First-principles data

| Crystal | Space group | System | Functional | Remark | Result |
|---|---|---|---|---|---|
| gas-phase dissociative electron attachment e⁻ + AlMe2(tBu) → AlMe(tBu) + CH3⁻ | - | - | B2GP-PLYP-D3(BJ)//ωB97X-D3(BJ) | not checked against measurements | thermochemical reaction threshold ΔE(0 K) 3.48 eV |
| aqueous-phase conversion of [MnO₃(OH)]⁻ to [MnO₄]²⁻ with release of H⁺ | - | - | ωB97M-V/SMD//B3LYP-D4 with no outer waters and a literature proton hydration energy | this method missed its lab check; the method's mean absolute error on like measurements is 4.1 log units | pKa value at 25 °C 11.3; standard Gibbs free energy of reaction at 25 °C 64.3 kJ mol⁻¹ |
| HF₂⁻-mediated Ti–O bond scission in the TiO₂ model cluster Ti(OH)₂F-OTi(OH)₃ in water | - | 3 additional explicit H₂O, etchant at 1 mol L⁻¹, path starting with binding of the new group at the metal center | ωB97M-V/SMD//B3LYP-D4 | this method missed its lab check; the metal has fewer neighbors than in many solids, so may react far more easily than its film; the metal may hold too few waters; ωB97M-V's barriers on metals are below measured ones; forms with a further bridge, which can be much lower, were left out | Gibbs free energy barrier at 25 °C (largest rise from the reactants or any preceding minimum) 62.3 kJ mol⁻¹; log₁₀(k_TST/s⁻¹) per bond (25 °C, [etchant] = 1 M) 1.9 |
| vacuum-separated ZrO₂ (201) slab containing 5 cation planes and constructed from the antipolar orthorhombic structure (space group Pbca) | - | hkl relative to a 10.1 Å × 5.3 Å × 5.1 Å cell, unpassivated | r2SCAN+rVV10 | not checked against measurements; it may have no barrier to the lower form; only metastable | tensile surface stress along the 5.26 Å in-plane lattice vector (compression negative) -0.66 N/m; surface stress σ_s perpendicular to the 5.26 Å cell vector (negative if compressive) 5.39 N/m; abs. shear surface stress (along the 5.26 Å cell axis) 0.20 N/m |
| Si(111) with a full monolayer of H in on-top sites | - | band of the umbrella of CH3 bonded to Si (3 modes per cell) at the reacting site after the step Si-H* + SiMe3(NMe2) → Si-SiMe3* + HNMe2, 1.2 nm² surface cell | rev-vdW-DF2 | not checked against measurements; the product may have lower forms | out-of-plane IR intensity per cell 2.3 km/mol |
| wurtzite AlN | P6₃mc | Cl-on-N substitution (Cl_N), charge q = 0, with off-site relaxation of Cl, n_def = 1×10²⁰ cm⁻³, avg. over directions | PBEsol (partly with r2SCAN force constants) + T-matrix and Boltzmann transport | the same calculation in r2SCAN missed its lab check; the change in the bonds probably reaches beyond the atoms calculated | lattice thermal conductivity at room temperature with defect scattering from the mass difference only 246 W/m-K; lattice thermal conductivity at room temperature with defect scattering from force-constant changes only 88.4 W/m-K |
| Mo | Im-3m | free-standing 1.26 nm diameter [100] nanowire, 25 atoms per repeat | PBEsol on rescaled r2SCAN geometries | not checked against measurements | E − E_bulk per atom at 0 K 1.033 eV per atom; excess energy normalized by the nominal surface area at 0 K 3.37 J/m2 |
| gas-phase dissociation Cu(dmap)⁻ → Cu + dmap⁻ | - | dmap: 1-dimethylamino-2-propoxo | ωB97M-V//ωB97X-D3(BJ) | not checked against measurements | energy change on dissociation at 0 K 1.70 eV |
| 4H-SiC | P63mc | W on Si's site, 4H polytype, charge -1, spin 3/2, on the hexagonal site of Si, about C3v symmetry, nucleus: C with 4 Si at 1.88 to 1.91 Å, 4.74 Å from the atom with the most spin, mean of 3 alike | HSE06 | - | smallest-magnitude principal value of the ¹³C hyperfine tensor 10.9 MHz; principal ¹³C hyperfine coupling constant of intermediate magnitude 10.9 MHz; largest-magnitude principal value of the ¹³C hyperfine tensor 12.7 MHz; core spin-polarisation contribution to the ¹³C Fermi contact term -0.25 MHz |
| O-precovered Ru(0001) (0.25 ML, hcp sites, 2×2) | - | surface Ru atom (bonded to 9 Ru, and to P of the adsorbate; 1.2 Å below the adsorbate-free surface's top heavy atom) beside intact adsorbed PH3, adsorption density 0.99 nm⁻² | r2SCAN ΔSCF on r2SCAN+rVV10 geometries | its lab check passed, but had no case like this; at best metastable, as a reacted form is lower | Fermi-referenced Ru 3d5/2 XPS binding energy calibrated to a single measured peak 279.64 eV; Ru 3d5/2 binding energy shift relative to the substrate peak -0.36 eV; initial-state contribution to the substrate-referenced ruthenium 3d5/2 binding-energy shift -0.44 eV; final-state (screening) contribution to the Ru 3d5/2 binding energy shift from the substrate line 0.08 eV |
| monoclinic HfO₂ | - | Sn-on-Hf substitution (Sn_Hf), charge +1, spin 1/2, about C1 symmetry, nucleus: Hf with 7 O at 2.04 to 2.24 Å, 2.24 Å from the atom with the most spin | HSE06 | the isotropic part lacks core polarization | ¹⁷⁷Hf Fermi contact hyperfine interaction -14.2 MHz; ¹⁷⁷Hf dipolar HFC A_dip (A∥ = A_iso + 2A_dip) -0.71 MHz |
| Cu | Fm3̄m | Zn substituting for Cu at an intrinsic stacking fault (ISF) on (111) | RPBE on r2SCAN geometries | not checked against measurements | ΔE_seg (site adjacent to the fault plane, nearest position, negative = segregation favored) -0.024 eV |
| gas-phase electron-impact dissociative ionization NbF₅(PH₃) + e⁻ → PH₃⁺ + NbF₅ + 2e⁻ | - | - | ωB97M-V//ωB97X-D3(BJ) | not checked against measurements | thermochemical reaction threshold ΔE(0 K) 10.31 eV |
| β-Si₃N₄(0001) (6.0 NH₂/nm², 6.0 NH/nm²) | - | C atom (in C4H10AlO; bonded to H, O and 2 C) of the adsorbed product of the step N-H* + AlMe2(OiPr) → N-AlMe(OiPr)* + CH4, adsorption density 0.67 nm⁻² | PBEsol ΔSCF on r2SCAN+rVV10 geometries | not checked against measurements; the product may have lower forms | C 1s core-level shift (CLS) referenced to the C atom with H, O and 2 C neighbors in gas-phase Al(CH3)2(OiPr) -1.69 eV |
| gas-phase CF₃ elimination from Ga(CF₃)₃⁻ yielding Ga(CF₃)₂⁻ | - | - | ωB97M-V//ωB97X-D3(BJ) | not checked against measurements | energy change on dissociation at 0 K 2.42 eV |
| wurtzite ZnO with Li on 4.17% of the cation sites and In on 4.17% of the cation sites | - | stress-free, one quasi-random Zn44Li2In2O48 cell, single domain | HSE06 | the same calculation in r2SCAN+rVV10 missed its lab check | piezoelectric strain coefficient d33 11.3 pm/V; piezoelectric strain coefficient d31 -5.4 pm/V; piezoelectric strain coefficient d15 -10.5 pm/V; effective d33,f of a film clamped by its substrate, along c 6.09 pm/V |
| Si₀.₅Ge₀.₅(100)-(2×1) with one H per dimer atom, after substituting I for 6.5 H per nm² | - | removal of one surface atom as SiI4(g), 1.23 nm² supercell | RPBE//r2SCAN+rVV10 | not checked against measurements; an upper bound; one random arrangement of the alloy | removal energy at the easiest site found, with any ligands taken from the surface 1.40 eV |
| one Ge atom filling a single Ru vacancy in the uppermost plane of the Al/Ru-terminated RuAl (110) facet | - | - | r2SCAN+rVV10 on rescaled rev-vdW-DF2 geometries | the same calculation in rev-vdW-DF2 missed its lab check on pure metals; the slab may have a lower magnetic state | E_sub (Ge replacing Ru, solid Ge and Ru as references) -0.90 eV; segregation energy E_seg with respect to the same type of site at a depth of 4.2 Å (negative if this site is favoured) -1.85 eV |
| the aqueous cleavage of the Si-Ge bond of Si(OSiH3)2(GeH3)-GeH3 (a cluster model of SiGe under its native oxide) by HF2⁻ | - | 3 further explicit waters, etchant at 1 mol/L, associative path | ωB97M-V/SMD//B3LYP-D4 | this method missed its lab check | G(product complex) − G(separated reactants) at 25 °C -106.0 kJ mol⁻¹ |
| interstitially dissolved C in the subsurface region of CoSi₂(110) terminated by Co and Si | - | energetically most favourable site 2.15–4.3 Å into the slab, at 1.2 C atoms per square nanometre | rev-vdW-DF2 | metastable, as a structure with a displaced host atom lies lower | signed vertical distance of C above the clean slab's top atoms -2.70 angstrom; r(C–nearest Si) 1.80 angstrom; r(C–nearest Co) 1.82 angstrom; atoms-in-molecules (AIM) charge of carbon -1.66 e |
| gaseous PtO3 | - | name: platinum trioxide | ωB97X-D3(BJ) | - | ω_1 (harmonic, 6 modes in ascending order) 265 cm⁻¹; ω_2 (harmonic, 6 modes in ascending order) 273 cm⁻¹; ω_3 (harmonic, 6 modes in ascending order) 275 cm⁻¹; ω_4 (harmonic, 6 modes in ascending order) 869 cm⁻¹; ω_5 (harmonic, 6 modes in ascending order) 870 cm⁻¹; ω_6 (harmonic, 6 modes in ascending order) 971 cm⁻¹ |
| free pair of neutral xenon and lead atoms | - | head-on impact, CM-frame energies, lowest electronic state obtained | scalar-relativistic PBE0 | not checked against measurements | minimum internuclear distance at a collision energy of 300 eV 1.062 angstrom; minimum internuclear distance at a collision energy of 1000 eV 0.793 angstrom; minimum internuclear distance at a collision energy of 3000 eV 0.580 angstrom |
| single Zr atom on a freestanding h-BN monolayer with a tetravacancy made by removing one nitrogen atom and its three nearest neighbours | - | - | r2SCAN+rVV10 | not checked against measurements; the atom falls into the opening, which then holds it; leaving the opening costs more | out-of-plane migration barrier through the layer from the landing site 0.00 eV |
| a-Al₂O₃/a-InGaZnO₄ stack | - | O atom (bonded to 1 Zn at 1.93 Å and 3 In at 2.15 to 2.21 Å; 2.5 Å from the defect's centre; 3.1 Å into the amorphous InGaZnO4 from the interface) at an O vacancy with added NH (charge 0; 1.2 Å into the amorphous InGaZnO4 from the interface) in a stack | HSE06 ΔSCF | atoms' shifts narrowly missed their lab check; one small model of the interface | O 1s binding energy shift relative to the average inside the defect-free amorphous InGaZnO₄ -0.35 eV |
| Y-doped m-ZrO₂ (P21/c), 6.25 cat% Y, with 1.56% compensating O vacancies | - | on a (111) polar-phase template at +1% epitaxial strain, in its own energetically favored orientation, one Zr₃₀Y₂O₆₃ quasirandom configuration | r2SCAN+rVV10 | - | mass density ρ 6.007 g/cm^3; ω_eff of the polar phonons 339 cm⁻¹ |
| aqueous cleavage of the Si-O bond of Si(OH)2-O in the ring Si(OH)2O(SiH2O) (a cluster model of strained SiO2) by acid hydrolysis with H3O⁺ | - | 3 additional explicit H₂O, etchant at 1 mol L⁻¹, alternative pathway (associative) rather than the lowest found | ωB97M-V/SMD//B3LYP-D4 | this method missed its lab check; probably too high, as the hydronium must stay beside the bond | Gibbs free energy barrier at 25 °C (largest rise from the reactants or any preceding minimum) 54.3 kJ mol⁻¹ |
| a regular Hf-O bond near the interface of HfO2/nitrided SiO2 on Si(001) | - | 1.1 Å into the amorphous SiO2 from interface 2, the first interface of SiO2 with HfO2, total charge 0, reaction: Hf-O + H2O → Hf-OH + H-O | r2SCAN+rVV10 + transition-state theory with a kT/h prefactor | one path at one site in one model; not checked against measurements | log10 k_f (k_f in s⁻¹, ZPE-corrected) at 125 °C -13.4; log10 k_f (k_f in s⁻¹, ZPE-corrected) at 400 °C -2.4 |
| CH₂CH* → CH₂C* + H* on N/Ti-terminated TiN(100) | - | - | optB88-vdW//rev-vdW-DF2 | not checked against measurements | reaction energy for separately adsorbed reactants and products 0.88 eV |
| Nb single atom on freestanding 1H-MoS₂ (monolayer) with a 21.8° tilt grain boundary of 5-7 dislocation cores and Mo-Mo bonds | - | adsorbed state, 120-atom supercell of the sheet | HSE06+rVV10 on r2SCAN+rVV10 geometries | the cell has a second, opposite boundary | HOMO energy relative to the vacuum level on the atom's side -5.69 eV; ε_LUMO relative to E_vac on the atom's side -4.93 eV |
| gaseous CFClI2 | - | name: chlorofluorodiiodomethane | ωB97M-V//ωB97X-D3(BJ) | - | vertical ionisation energy (VIE) 9.54 eV |
| one ruthenium atom incorporated on the tungsten sublattice of tetragonal WSi₂ at 1.2 Å below the silicon-terminated (112) face | - | - | BEEF-vdW on rescaled rev-vdW-DF2 geometries | the same calculation in rev-vdW-DF2 missed its lab check on pure metals | E_sub (Ru replacing W, solid Ru and W as references) -0.79 eV; segregation energy E_seg with respect to the same type of site at a depth of 5.1 Å (negative if this site is favoured) -0.40 eV |
| solid Ti(C7H7)(C5H4Me) (C7H7 has SMILES C1=CC=C[CH-]C=C1) | - | molecular crystal, SG P21/c, 4 f.u./primitive cell, hypothetical packing modeled on the Zr analog | r2SCAN+rVV10//rev-vdW-DF2 | the same calculation in rev-vdW-DF2 missed its lab check on differences between like compounds | ΔE_sub (static, no vibrations) 107.7 kJ mol⁻¹; enthalpy of sublimation at 298 K 102.0 kJ mol⁻¹ |